At the DFT (r2SCAN) level, the (110) surface of Zr3Ti2Ag (P4/mmm) (10.8 Å film) shows a WF of 3.9 eV.